At the r²SCAN+rVV10 level, CoCp(CO)2 adsorbed on α-cristobalite SiO2(101) with 2.4 OSiMe3 and 2.4 OH per nm² (0.61 intact molecules per nm²) (remark: one of several forms of this termination) shows a deformation energy of the substrate of 0.05 eV, a molecular deformation energy on adsorption of 0.01 eV, an interaction energy of the deformed adsorbate and surface of -0.65 eV and a nonlocal dispersion component of E_ads of -0.48 eV. According to r²SCAN+rVV10, the ZnEt2/Cu(111) adsorption system with no coadsorbates (0.67 intact molecules per nm²) (remark: at best metastable, as a reacted form is lower in r2SCAN+rVV10) has a deformation energy of the substrate of 0.03 eV, a molecular deformation energy on adsorption of 0.42 eV, an interaction energy of the deformed adsorbate and surface of -1.64 eV and a nonlocal dispersion component of E_ads of -0.53 eV. According to r²SCAN+rVV10, EtOH adsorbed on amorphous Si3N4 with 4.3 NH2 and 4.3 NH per nm² (coverage 0.86 per nm², intact) (remark: one small patch, and a learned potential made the glass; the surface is metastable, as it has a lower form) has a deformation energy of the substrate of 0.07 eV, a molecular deformation energy on adsorption of 0.03 eV, an interaction energy of the deformed adsorbate and surface of -0.94 eV and a nonlocal dispersion component of E_ads of -0.25 eV. According to r²SCAN+rVV10, HfI4 adsorbed on Si(100)-(2×1), with one Cl on each dimer atom (coverage 0.85 per nm², intact) (remark: at best metastable, as a reacted form is lower in r2SCAN+rVV10) has a deformation energy of the substrate of 0.00 eV, a molecular deformation energy on adsorption of 0.00 eV, an interaction energy of the deformed adsorbate and surface of -0.43 eV, a nonlocal dispersion component of E_ads of -0.34 eV, a change in zero-point vibrational energy on adsorption of 0.00 eV and a top harmonic vibrational wavenumber of the adsorbate of 219 cm^-1. At the r²SCAN+rVV10 level, atomic Cl adsorbed on clean Ru(10-10) (surface coverage 1.09 /nm²) shows a deformation energy of the substrate of 0.07 eV, an interaction energy of the deformed adsorbate and surface of -4.24 eV, a nonlocal dispersion component of E_ads of -0.17 eV, a change in zero-point vibrational energy on adsorption of 0.03 eV and a top harmonic vibrational wavenumber of the adsorbate of 297 cm^-1. At the r²SCAN+rVV10 level, AlCl3 on a fluorinated bixbyite In2O3(111) slab with 10.1 surface F per nm² (0.56 intact molecules per nm²) (remark: one of several forms of this termination; a bond of the surface opens) shows a deformation energy of the substrate of 1.04 eV, a molecular deformation energy on adsorption of 0.82 eV, an interaction energy of the deformed adsorbate and surface of -4.74 eV, a nonlocal dispersion component of E_ads of -0.36 eV, a change in zero-point vibrational energy on adsorption of 0.04 eV and a top harmonic vibrational wavenumber of the adsorbate of 687 cm^-1. At the r²SCAN+rVV10 level, N2 adsorbed on bare W(110) (coverage 0.88 per nm², intact) shows a deformation energy of the substrate of 0.16 eV, a molecular deformation energy on adsorption of 2.59 eV, an interaction energy of the deformed adsorbate and surface of -4.73 eV, a nonlocal dispersion component of E_ads of -0.24 eV, a change in zero-point vibrational energy on adsorption of 0.02 eV and a top harmonic vibrational wavenumber of the adsorbate of 1092 cm^-1. According to r²SCAN+rVV10, atomic H adsorbed on hydroxylated α-Al2O3(0001), with 5.1 terminal OH and 5.1 bridging OH per nm² (coverage 0.73 per nm²) has a deformation energy of the substrate of 0.08 eV, an interaction energy of the deformed adsorbate and surface of -0.32 eV, a nonlocal dispersion component of E_ads of -0.05 eV, a change in zero-point vibrational energy on adsorption of 0.10 eV and a top harmonic vibrational wavenumber of the adsorbate of 744 cm^-1. At the r²SCAN+rVV10 level, dicobalt hexacarbonyl tert-butylacetylene adsorbed on hydroxylated monoclinic HfO2(-111), with 2.3 terminal OH and 2.3 bridging OH per nm² (0.76 intact molecules per nm²) shows a deformation energy of the substrate of 0.14 eV, a molecular deformation energy on adsorption of 0.07 eV, an interaction energy of the deformed adsorbate and surface of -1.45 eV and a nonlocal dispersion component of E_ads of -0.73 eV. According to r²SCAN+rVV10, Ta(NMe2)5 adsorbed on bare MgO(100) (0.71 intact molecules per nm²) has a deformation energy of the substrate of 0.00 eV, a molecular deformation energy on adsorption of 0.08 eV, an interaction energy of the deformed adsorbate and surface of -1.00 eV and a nonlocal dispersion component of E_ads of -0.66 eV. At the r²SCAN+rVV10 level, SiMe3Cl adsorbed on bare Ge(100), with buckled dimers (p(2×2)) (0.78 intact molecules per nm²) shows a deformation energy of the substrate of 0.05 eV, a molecular deformation energy on adsorption of 0.05 eV, an interaction energy of the deformed adsorbate and surface of -0.71 eV and a nonlocal dispersion component of E_ads of -0.36 eV. According to r²SCAN+rVV10, EtNH2 adsorbed on bare Co(0001) (coverage 1.19 per nm², intact) has a deformation energy of the substrate of 0.12 eV, a molecular deformation energy on adsorption of 0.02 eV, an interaction energy of the deformed adsorbate and surface of -1.36 eV and a nonlocal dispersion component of E_ads of -0.29 eV. At the r²SCAN+rVV10 level, Co(CO)3(NO) on 2×1-reconstructed Si0.5Ge0.5(100) with both atoms of each dimer capped by one H (0.82 intact molecules per nm²) (remark: one random arrangement of the alloy) shows a deformation energy of the substrate of 0.01 eV, a molecular deformation energy on adsorption of 0.01 eV, an interaction energy of the deformed adsorbate and surface of -0.36 eV and a nonlocal dispersion component of E_ads of -0.29 eV. According to r²SCAN+rVV10, MgCp2 adsorbed on bare amorphous InGaZnO4 (0.86 intact molecules per nm²) (remark: partly dissociated, with a bond stretched by over 18%; one small patch, and a learned potential made the glass; at best metastable, as a reacted form is lower in r2SCAN+rVV10) has a deformation energy of the substrate of 1.82 eV, a molecular deformation energy on adsorption of 3.21 eV, an interaction energy of the deformed adsorbate and surface of -7.75 eV and a nonlocal dispersion component of E_ads of -0.73 eV. At the r²SCAN+rVV10 level, SiH3Cl on TiN(111) with surface NH groups at full coverage in the next nitrogen lattice positions (1.08 intact molecules per nm²) (remark: an idealized termination) shows a deformation energy of the substrate of 0.01 eV, a molecular deformation energy on adsorption of 0.00 eV, an interaction energy of the deformed adsorbate and surface of -0.30 eV, a nonlocal dispersion component of E_ads of -0.20 eV, a change in zero-point vibrational energy on adsorption of 0.02 eV and a top harmonic vibrational wavenumber of the adsorbate of 2249 cm^-1. According to r²SCAN+rVV10, NH2 adsorbed on AlN(0001), with NH2 on three in four of the top Al atoms and NH3 on the rest (coverage 1.00 per nm², intact) (remark: the slab has an unscreened polarization field) has a deformation energy of the substrate of 0.04 eV, a molecular deformation energy on adsorption of 0.00 eV, an interaction energy of the deformed adsorbate and surface of -0.27 eV, a nonlocal dispersion component of E_ads of -0.09 eV, a change in zero-point vibrational energy on adsorption of 0.07 eV and a top harmonic vibrational wavenumber of the adsorbate of 3462 cm^-1. At the r²SCAN+rVV10 level, SiHMe3 adsorbed on bare C54-TiSi2(001) (0.64 intact molecules per nm²) (remark: the thin slab distorts; the surface is metastable, as it has a lower form; at best metastable, as a reacted form is lower in r2SCAN+rVV10) shows a deformation energy of the substrate of 0.01 eV, a molecular deformation energy on adsorption of 0.05 eV, an interaction energy of the deformed adsorbate and surface of -0.95 eV and a nonlocal dispersion component of E_ads of -0.32 eV. At the r²SCAN+rVV10 level, H2O on θ-TaN(0001), clean Ta-terminated slab (1.12 intact molecules per nm²) (remark: the surface is metastable, as it has a lower form; at best metastable, as a reacted form is lower in r2SCAN+rVV10) shows a deformation energy of the substrate of 0.08 eV, a molecular deformation energy on adsorption of 0.02 eV, an interaction energy of the deformed adsorbate and surface of -1.03 eV, a nonlocal dispersion component of E_ads of -0.15 eV, a change in zero-point vibrational energy on adsorption of 0.07 eV and a top harmonic vibrational wavenumber of the adsorbate of 3720 cm^-1. At the r²SCAN+rVV10 level, NMe3 adsorbed on bare NiSi(010), in the setting Pnma, whose b is the shortest axis (0.89 intact molecules per nm²) (remark: the thin slab distorts) shows a deformation energy of the substrate of 0.12 eV, a molecular deformation energy on adsorption of 0.07 eV, an interaction energy of the deformed adsorbate and surface of -1.69 eV and a nonlocal dispersion component of E_ads of -0.43 eV. According to r²SCAN+rVV10, imidazole adsorbed on bare Mo(110) (0.89 intact molecules per nm²) has a deformation energy of the substrate of 0.34 eV, a molecular deformation energy on adsorption of 3.87 eV, an interaction energy of the deformed adsorbate and surface of -6.78 eV and a nonlocal dispersion component of E_ads of -0.55 eV. At the r²SCAN+rVV10 level, the HfBr4/monoclinic WO3(001) adsorption system, bare surface (0.92 intact molecules per nm²) shows a deformation energy of the substrate of 0.52 eV, a molecular deformation energy on adsorption of 0.64 eV, an interaction energy of the deformed adsorbate and surface of -2.82 eV, a nonlocal dispersion component of E_ads of -0.61 eV, a change in zero-point vibrational energy on adsorption of 0.02 eV and a top harmonic vibrational wavenumber of the adsorbate of 266 cm^-1. According to r²SCAN+rVV10, H2S adsorbed on GaAs(110), with one OH on each top Ga and one H on each top As (coverage 0.74 per nm², intact) (remark: the surface is metastable, as it has a lower form; at best metastable, as a reacted form is lower in r2SCAN+rVV10) has a deformation energy of the substrate of 0.04 eV, a molecular deformation energy on adsorption of 0.01 eV, an interaction energy of the deformed adsorbate and surface of -0.48 eV, a nonlocal dispersion component of E_ads of -0.11 eV, a change in zero-point vibrational energy on adsorption of 0.05 eV and a top harmonic vibrational wavenumber of the adsorbate of 2700 cm^-1. According to r²SCAN+rVV10, atomic Cl adsorbed on Pt(111), with a quarter layer of O in fcc hollows (2×2) (coverage 0.94 per nm²) (remark: the program warned about an electronic state) has a deformation energy of the substrate of 0.04 eV, an interaction energy of the deformed adsorbate and surface of -2.71 eV, a nonlocal dispersion component of E_ads of -0.20 eV, a change in zero-point vibrational energy on adsorption of 0.03 eV and a top harmonic vibrational wavenumber of the adsorbate of 329 cm^-1. At the r²SCAN+rVV10 level, acetic acid adsorbed on chlorinated rutile TiO2(110), with 2.6 terminal Cl and 2.6 bridging Cl per nm² (0.87 intact molecules per nm²) shows a deformation energy of the substrate of 0.51 eV, a molecular deformation energy on adsorption of 0.34 eV, an interaction energy of the deformed adsorbate and surface of -2.58 eV and a nonlocal dispersion component of E_ads of -0.40 eV. According to r²SCAN+rVV10, AlMe2(OiPr) adsorbed on bare Ir(111) (0.98 intact molecules per nm²) (remark: partly dissociated, with a bond stretched by over 18%) has a deformation energy of the substrate of 0.34 eV, a molecular deformation energy on adsorption of 2.71 eV, an interaction energy of the deformed adsorbate and surface of -5.95 eV and a nonlocal dispersion component of E_ads of -0.82 eV. According to r²SCAN+rVV10, hexafluorobutadiene adsorbed on hydroxylated monoclinic ZrO2(-111), with 4.5 bridging OH per nm² (coverage 0.75 per nm², intact) has a deformation energy of the substrate of 1.85 eV, a molecular deformation energy on adsorption of 3.37 eV, an interaction energy of the deformed adsorbate and surface of -6.59 eV and a nonlocal dispersion component of E_ads of -0.51 eV. At the r²SCAN+rVV10 level, AlMe3 adsorbed on bare Ta(110) (coverage 0.81 per nm², intact) (remark: at best metastable, as a reacted form is lower in r2SCAN+rVV10) shows a deformation energy of the substrate of 0.55 eV, a molecular deformation energy on adsorption of 1.65 eV, an interaction energy of the deformed adsorbate and surface of -4.34 eV and a nonlocal dispersion component of E_ads of -0.46 eV.